DFT results

1. FeRh4Al5 (P4/mmm, tetragonal): r²SCAN largest on-site spin moment (sphere-integrated) 0.40 μ_B